{"formula": "Ca₄MgCdP₂As₂", "sg": "Cm, monoclinic", "case": "biaxially strained by +0.5% in the (001) plane", "xc": "PET-MAD-S 1.6 (machine-learned potential)", "average volume per atom [Å3/atom]": 25}
{"formula": "Gd₂InO₂ (gadolinium indium oxide)", "sg": "I4/mmm, tetragonal", "xc": "PBEsol", "net spin moment [μ_B/atom]": 2.8}